Computed values

| compound | symmetry | system | functional | remark | result |
|---|---|---|---|---|---|
| Cd2Ge2P3As | C2 | - | r2SCAN+rVV10 | doubtful: it includes the strain energy of another functional's geometry | formation energy -0.1 eV/atom |
| SrSnS2 | P21/m | (100) slab, 12.6 Å film | SCAN+rVV10 | - | electron affinity 3.5 eV |
| AgAl5 | P-3m1 | - | TM | - | density of states within about 0.4 eV of the Fermi level 0.382 states/eV per atom |
| alpha-TeO2 | P41212 | Co substituting for Te, 1 in 8 | HSE06 | doubtful: it includes the strain energy of another functional's geometry | substitution energy 1.7 eV |
| BaCd2 | Imma | - | r2SCAN+rVV10+SOC | - | volume 31 Å³/atom |
| ScCoC2 | - | (100)-oriented slab, about 12 Å thick, with Ni for the outermost Co | HSE06 | - | density of states within about 0.2 eV of the Fermi level 0.255 states/eV per atom |
| V5Ir | Cmmm | (100) surface, 6.4 Å film | HSE06 | - | calculated band gap 0.0 eV |
| Au3GeSb | P-1 | (100) surface, 8.5 Å film | HSE06 | - | density of states within about 0.2 eV of the Fermi level 0.279 states/eV per atom |